DFT results

According to r2SCAN+rVV10, AlMe3 adsorbed on bare Pd(111) (coverage 0.95 × 10¹⁴ cm⁻², molecular state) (remark: partly dissociated, with a bond stretched by over 18%) has a shortest bond from adsorbate Al to surface Pd of 2.40 Å, a shortest bond from adsorbate C to surface Pd of 2.13 Å and a largest change in Al-C bond length on adsorption of 0.369 Å.